Computed values

## clean β-Si₃N₄(0001) surface, surface N atom (bonded to 2 Si, and to O of the adsorbate; 0.2 Å below the adsorbate-free surface's top heavy atom) beside reacted O3 (split into O (on Si) and O2 (on N and Si)), adsorbed at an areal density of 0.67/nm²
r²SCAN on r²SCAN+rVV10 geometries results
remark: the surface is metastable, as it has a lower form; other products may be lower
Bader effective charge of nitrogen in the ground state: -1.27 e